Simulation summary

According to BLYP+D3(BJ), Cd$_{4}$Zn$_{2}$Se$_{5}$Te (Cm, monoclinic) has an energy of formation of -0.52 eV/atom.